Simulation summary

1. clean (110) facet of Mo, reaction C2H5S* → C2H5* + S* at a full inhibitor layer of diethyl disulfide (bound by Et2S2 → 2 C2H5S*; 2.6 per nm²), in-plane cell area 1.54 nm²: transition-state theory on optB88-vdW//r²SCAN+rVV10 (remark: r2SCAN+rVV10 missed its lab check on layers' densities and losses; the products may lie far above their lowest places; with estimated vibrations) log10 of the reverse rate constant in s⁻¹ (250 °C) 2.8
2. Cu(100) with 0.5 ML Cl in fourfold hollows, c(2×2), reaction MoO2Cl2 → MoOCl2* + O*, 1.01 nm² periodic slab, gas held at 10 Pa: transition-state theory on optB88-vdW//r²SCAN+rVV10 (remark: r2SCAN+rVV10 missed its lab check on sticking probabilities; with estimated vibrations) log10 of the rate constant of the reaction from the adsorbed state in s⁻¹ (250 °C) -8.9
3. clean (0001) facet of Ru, HfCl4 adsorbed on a full inhibitor layer of octylphosphonic acid (bound by OctPO3H2 → PC8H18O3* + ½ H2; 5.7 per nm²), in-plane cell area 1.57 nm²: transition-state theory on optB88-vdW//r²SCAN+rVV10 (remark: not checked against measurements; with estimated vibrations) log10 of the rate constant of molecular desorption in s⁻¹ (150 °C) 11.7, log10 of the rate constant of molecular desorption in s⁻¹ (250 °C) 12.6
4. amorphous HfO2 film surface with an areal OH density of 6.7/nm², reaction O-[C3H9Si]* + ZrCp(NMe2)3 → O-Zr(C5H5)(NMe2)2* + [C3H9Si]NMe2 (ZrCp(NMe2)3 = (cyclopentadienyl)tris(dimethylamido)zirconium) at a full inhibitor layer of (dimethylamino)trimethylsilane (bound by SiMe3(NMe2) + H* → SiC3H9* + C2H7N; 2.5 per nm²), 1.19 nm² periodic slab, gas held at 10 Pa: transition-state theory on HSE06-D3(BJ)//r²SCAN+rVV10 (remark: not checked against measurements; a higher saddle may lie on the way; a spectator ligand has slipped on or left its metal; from a constrained structure, not a true saddle; one patch of a glass that a learned potential made; with estimated vibrations) log10 of the net rate per site in s⁻¹, ignoring competing reactions (150 °C) -31.9, log10 of the net rate per site in s⁻¹, ignoring competing reactions (250 °C) -26.8, log10 of the net rate per site in s⁻¹, ignoring competing reactions (350 °C) -23.4